DFT results

Q: What does r2SCAN+rVV10 give for Sc4Sn3 (I-43d)?
A: The elongation of the equilibrium crystal shape is 1, the equilibrium crystal shape (ECS) flatness is 1, the surface area fraction of the dominant form on the equilibrium crystal shape is 59 %, the area-weighted mean surface energy from the Wulff construction is 1.41 J m-2, the formation energy at a particle size of 5 nm is -0.499 eV atom⁻¹ and the ECS sphericity is 0.98.

Q: What does r2SCAN meta-GGA give for CaIr₂Ti₂ (I4/mmm, #139)?
A: The elongation of the equilibrium crystal shape is 1, the equilibrium crystal shape (ECS) flatness is 1.25, the surface area fraction of the dominant form on the equilibrium crystal shape is 32 %, the area-weighted mean surface energy from the Wulff construction is 1.687 J m-2, the formation energy at a particle size of 5 nm is -0.534 eV atom⁻¹ and the ECS sphericity is 0.95.

Task: estimate the r2SCAN+rVV10 result for Hf₂ScSn (Cmcm, #63).
Answer: elongation of the equilibrium crystal shape 1.01, equilibrium crystal shape (ECS) flatness 1.68, surface area fraction of the dominant form on the equilibrium crystal shape 42.7 %, area-weighted mean surface energy from the Wulff construction 1.49 J m-2, formation energy at a particle size of 5 nm -0.161 eV atom⁻¹ and ECS sphericity 0.87

Q: What does r2SCAN+rVV10 give for AgCd2GaSe4 (I-42m)?
A: The elongation of the equilibrium crystal shape is 1, the equilibrium crystal shape (ECS) flatness is 1, the surface area fraction of the dominant form on the equilibrium crystal shape is 49 %, the area-weighted mean surface energy from the Wulff construction is 0.49 J m-2, the formation energy at a particle size of 5 nm is -0.513 eV atom⁻¹ and the ECS sphericity is 0.93.